First-principles data

Zr2NiSi2 (C2/m, monoclinic), substitutional Ge on the Si site (4-fold site), 1 in 12 by PBEsol → density of states within about 0.4 eV of the Fermi energy 0.545 states/eV per atom
ScHfPt6 (P4/mmm, tetragonal) by PBEsol → density of states within about 0.4 eV of the Fermi energy 0.440 states/eV per atom
BaSrMgTaO6 (F-43m, cubic) by PBEsol → density of states within about 0.4 eV of the Fermi energy 0.686 states/eV per atom
Fe3CoPtNi3 (Fmmm, orthorhombic), neutral Fe on the Ni site (site 3 of 3), 32-atom cell by BEEF-vdW → density of states within about 0.4 eV of the Fermi energy 0.878 states/eV per atom, DOS spin polarization near EF -48.50 %, total spin magnetic moment of the cell 49.36 Bohr magnetons, highest spin moment of any atom 2.737 Bohr magnetons
BaZnAl3 (I4mm, tetragonal), neutral interstitial Al, 45-atom cell by HSE06 → density of states within about 0.4 eV of the Fermi energy 0.257 states/eV per atom
Ga3AlN2P2 (R3m), C substituting for N (next to 4 Ga), 25% C by rMGGAC → density of states within about 0.4 eV of the Fermi energy 0.143 states/eV per atom
ordered TiPtS1.5Se2.5 (Pm, monoclinic), neutral missing S atom (site 2 of 3), 24-atom cell by r2SCAN+D3(BJ)-ATM+SOC → density of states within about 0.4 eV of the Fermi energy 0.312 states/eV per atom
SnGe5 (Pmm2), neutral Ge vacancy (site 7 of 7), 24-atom cell by HSE06 → density of states within about 0.4 eV of the Fermi energy 0.217 states/eV per atom
YGa2Sb (P4/mmm, tetragonal), neutral H interstitial, 32-atom cell by r2SCAN+D3(BJ)+SOC → density of states within about 0.4 eV of the Fermi energy 0.339 states/eV per atom
YRu6P4 (P-6m2), neutral Ru vacancy (12-fold site), 33-atom cell by optB88-vdW (remark: doubtful: the average over energy may be far from the value at the Fermi level itself, and can even change the other way) → density of states within about 0.4 eV of the Fermi energy 0.511 states/eV per atom
W4PtCuAl10 (I4/mmm, tetragonal), substitutional Fe on the Al site (next to 8 Al and 4 W), 10% Fe by TPSS → density of states within about 0.4 eV of the Fermi energy 0.552 states/eV per atom, DOS spin polarization near EF -5.38 %, total spin magnetic moment of the cell 3.799 Bohr magnetons, highest spin moment of any atom 2.761 Bohr magnetons
Zr5CoSb3 (P63/mcm), Cu substituting for Co, 1 in 4 by HSEsol → density of states within about 0.4 eV of the Fermi energy 0.483 states/eV per atom